{"compound": "Cs3Co2Fe3O10", "space_group": "C2", "method": "r2SCAN linear response, Monte Carlo", "Néel temperature by linear response [K]": 1442}
{"compound": "OsTa2", "space_group": "C2/m", "method": "DFT (PBE)", "net moment [μB per atom]": 0.00}
{"compound": "ThFe4Sm3O12", "space_group": "Pm", "method": "HSE06 hybrid DFT", "remark": "4f moments left out", "largest atomic moment [μB]": 3.94, "magnetisation [T]": 0.03, "lead of parallel spins over the best other order [meV per magnetic atom]": -58}
{"compound": "Na2MgZnP2", "space_group": "P-4m2", "method": "HSEsol", "theoretical band gap [eV]": 1.92}
{"compound": "RbCo2O6Te", "space_group": "R3", "method": "r2SCAN+rVV10", "energy of formation [eV per atom]": -1.17}
{"compound": "Cd(OH)2·H2O", "space_group": "Cmc21", "method": "HSE06 hybrid DFT", "theoretical band gap [eV]": 4.13}
{"compound": "AlB2-type LuB2", "space_group": "P6/mmm", "method": "r2SCAN meta-GGA", "energy of formation [eV per atom]": -0.77}
{"compound": "WTlOCl4", "space_group": "C2/m", "method": "r2SCAN+U+rVV10", "net moment [μB per atom]": 0.00}
{"compound": "Ti4Cu2P3", "space_group": "Amm2", "method": "r2SCAN meta-GGA", "energy of formation [eV per atom]": -0.92}
{"compound": "ZrOs2Si", "space_group": "Fm-3m", "system": "without spin polarization", "method": "r2SCAN+rVV10", "bulk modulus [GPa]": 268}
{"compound": "VCrB3", "space_group": "Cmcm", "method": "r2SCAN meta-GGA", "volume [Å³ per atom]": 8.0}
{"compound": "SrBi2F8", "space_group": "R-3m", "method": "PBE0", "theoretical least direct gap [eV]": 7.81, "density [g/cm³]": 7.12, "energy above competing phases [meV/atom]": 62}
{"compound": "CrSb3", "space_group": "Im-3", "method": "r2SCAN meta-GGA", "energy of formation [eV per atom]": -0.06}
{"compound": "PtSeBr", "space_group": "C2/m", "method": "HSE06+D3", "energy of formation [eV per atom]": -0.33}
{"compound": "Rh2NaGeAs", "space_group": "Pnma", "method": "DFT (PBEsol)", "net moment [μB per atom]": 0.00}
{"compound": "chalcopyrite CuBSe2", "space_group": "I-42d", "method": "HSE06 hybrid DFT", "theoretical least direct gap [eV]": 2.39}
{"compound": "Zn8Hf4La", "space_group": "P6/mmm", "method": "r2SCAN meta-GGA", "energy above competing phases [meV/atom]": 29}
{"compound": "RhP2O7", "space_group": "P21", "method": "r2SCAN meta-GGA", "energy of formation [eV per atom]": -1.82}
{"compound": "Rh4Sr2H13", "space_group": "F-43m", "method": "r2SCAN meta-GGA", "energy of formation [eV per atom]": -0.35}
{"compound": "TlClO2", "space_group": "P-421m", "method": "r2SCAN+rVV10", "energy of formation [eV per atom]": -0.27}
{"compound": "Ho4O7BCl", "space_group": "P21/c", "method": "r2SCAN+rVV10", "volume [Å³ per atom]": 13.6}
{"compound": "xenotime ytterbium phosphate", "method": "HSE06 hybrid DFT", "theoretical least direct gap [eV]": 4.69}
{"compound": "PdCoS2Br2", "space_group": "P-3m1", "method": "r2SCAN+rVV10", "remark": "the magnetic order is undecided", "largest atomic moment [μB]": 2.55, "magnetisation [T]": 0.27, "lead of parallel spins over the best other order [meV per magnetic atom]": 0.0}
{"compound": "FeMnLu", "space_group": "P-3m1", "method": "r2SCAN meta-GGA", "density [g/cm³]": 9.45, "energy above competing phases [meV/atom]": 55, "cohesive energy [eV/atom]": 4.11, "states at Fermi level [per eV per atom]": 0.77}